Computed values

r2SCAN+rVV10 run on monoclinic HfO2, space group P21/c, with Ba on 3.12% and W on 3.12% of cation sites, stress-free, one quasi-random Hf30BaWO64 cell (remark: not checked against measurements) finished: calculated VBM–CBM gap (counting any defect levels) = 2.32 eV
DFT-r2SCAN run on Ti2CN (space group I41/amd), Mn_N defect, an ordered alloy (remark: not checked against measurements) finished: E_sol(Mn) vs. bulk Mn and N2 = 7.99 eV
r2SCAN+rVV10 run on shorted FeCAP made of (001)-oriented Pca21 HfO2 and W(110) electrodes, 10 cation planes thick, bcc W strained to fit the film, abrupt single-domain model, polarization counted from cubic fluorite (remark: not checked against measurements) finished: out-of-plane electric field in the film (negative when opposite to the polarization) = 2.1 MV/cm
ωB97M-V/SMD//B3LYP-D4 run on the aqueous oxidation of the Si-Si bond of SiF3-SiH3 (a cluster model of silicon) by HO2⁻, 3 further explicit waters, etchant at 1 mol/L, multistep oxidation (remark: this method missed its lab check) finished: Gibbs energy of the fourth transition state relative to the separated reactants (Si-O forms, Si-Si breaks, O-O breaks and H transfer, 25 °C) = -15.4 kJ/mol